First-principles data

Formula, Symmetry, System, Functional, Remark, Result, expt.
rutile IrO₂, -, -, vdW-DF, -, average DOS within approximately ±0.2 eV of the Fermi level 0.499 states/eV per atom, -
Ag₂Fe₆PdPt, P4mm, in the unit cell of Fe₆PtPdNi₂, DFT (PBEsol), -, average DOS within approximately ±0.2 eV of the Fermi level 0.910 states/eV per atom; maximum site-projected spin moment 2.787 μB, -
NaCl-type CeN, -, -, LAK, -, average DOS within approximately ±0.2 eV of the Fermi level 1.228 states/eV per atom; average band velocity magnitude at E_F 2.110 10⁵ m/s, -
CuPPt₅, P4/mmm, (001)-plane biaxial strain: +1.5%, WC, -, average DOS within approximately ±0.2 eV of the Fermi level 0.820 states/eV per atom, -
Re₃Ru, P2₁/m, -, r2SCAN meta-GGA, -, average DOS within approximately ±0.2 eV of the Fermi level 0.821 states/eV per atom, -
A15 InNb₃, -, -, DFT (PBEsol), -, average DOS within approximately ±0.2 eV of the Fermi level 1.557 states/eV per atom, -
PbZn4Se2Te3, C2/m, at 1.5 GPa, DFT (PBEsol), -, average DOS within approximately ±0.2 eV of the Fermi level 0.188 states/eV per atom, -
IrO₆RbSb, P312, under +3.6% shear between [11-20] and [0001], DFT (PBEsol), -, average DOS within approximately ±0.2 eV of the Fermi level 0.654 states/eV per atom; spin polarization near E_F 36.05 %; maximum site-projected spin moment 0.753 μB, -
CrS, P63/mmc, -, r2SCAN meta-GGA, not the ground state, average DOS within approximately ±0.2 eV of the Fermi level 0.421 states/eV per atom; spin polarization near E_F 75.68 %; maximum site-projected spin moment 3.728 μB, "CrS (C2/c): ordered moment = 3.4 μB (for Cr, 77 K)"
Co₃CuPt₄, P4/mmm, -, HSE06 hybrid DFT, -, average DOS within approximately ±0.2 eV of the Fermi level 0.351 states/eV per atom; spin polarization near E_F -33.34 %; Hill shear modulus 62.21 GPa; Hill Young's modulus E_H 167.5 GPa; elastic modulus C11 301.6 GPa; elastic modulus C12 76.20 GPa, -
CdF₆Nb, Fm-3m, in the unit cell of PbNbF₆, DFT (PBEsol), doubtful: two programs disagree under PBEsol, average DOS within approximately ±0.2 eV of the Fermi level 0.930 states/eV per atom, -
Ni2CuSn, Fm-3m, +3% uniaxial strain along [110], HSE06 hybrid DFT, -, average DOS within approximately ±0.2 eV of the Fermi level 0.393 states/eV per atom; average band velocity magnitude at E_F 8.213 10⁵ m/s; strain energy 2.501 meV per atom; σ_uniaxial (tensile > 0) -0.241 GPa, -
CrFeV₂, Fm-3m, -, BLYP, -, average DOS within approximately ±0.2 eV of the Fermi level 0.644 states/eV per atom, -
Au₄BaBi₄, I4/m, -, PBEsol+D3(BJ), doubtful, average DOS within approximately ±0.2 eV of the Fermi level 0.366 states/eV per atom, -
CuPd₈, I4/mmm, -, DFT (PBEsol), -, average DOS within approximately ±0.2 eV of the Fermi level 1.642 states/eV per atom; Hill shear modulus 61.71 GPa; Hill Young's modulus E_H 167.9 GPa; elastic modulus C11 302.1 GPa; elastic modulus C12 122.5 GPa; elastic modulus C13 177.7 GPa, -
Nb₃W₃Zr₂, Immm, -, DFT (PBEsol), -, average DOS within approximately ±0.2 eV of the Fermi level 1.080 states/eV per atom, -
Co₂CuPt, Pmmm, -, PBEsol+SOC, -, average DOS within approximately ±0.2 eV of the Fermi level 1.113 states/eV per atom; maximum site-projected spin moment 1.679 μB; maximum absolute local orbital moment 0.086 μB, -
Fe₃Mn₂Pt₅, P4/mmm, -, vdW-DF-cx, not the ground state, average DOS within approximately ±0.2 eV of the Fermi level 0.753 states/eV per atom; spin polarization near E_F -25.72 %; maximum site-projected spin moment 3.665 μB, -
Rb3CrSe4, I-43m, -, r2SCAN meta-GGA, -, average DOS within approximately ±0.2 eV of the Fermi level 0.531 states/eV per atom; spin polarization near E_F 100 %; maximum site-projected spin moment 1.405 μB, -
AuCuPd₄Sn₄, Pm, -, DFT (PBEsol), -, average DOS within approximately ±0.2 eV of the Fermi level 0.359 states/eV per atom, -
MoNbSe₄, R3m, external pressure of 1.5 GPa, OFR2, -, average DOS within approximately ±0.2 eV of the Fermi level 0.474 states/eV per atom, -
Al₅NiRu₄, C2/m, +1.5% uniaxial strain parallel to [010], r2SCAN+rVV10, -, average DOS within approximately ±0.2 eV of the Fermi level 0.437 states/eV per atom; strain energy 2.856 meV per atom; σ_uniaxial (tensile > 0) 4.723 GPa, -
FeTi2Si2, P4/mbm, +1.5% biaxial strain in the (100) plane, PBEsol+SOC, -, average DOS within approximately ±0.2 eV of the Fermi level 0.676 states/eV per atom; maximum site-projected spin moment 0.866 μB; maximum absolute local orbital moment 0.014 μB, -
Co₂GeV, Fm-3m, -, DFT-LDA, -, average DOS within approximately ±0.2 eV of the Fermi level 1.385 states/eV per atom; average band velocity magnitude at E_F 1.640 10⁵ m/s; spin polarization near E_F -17.58 %; maximum site-projected spin moment 0.732 μB, -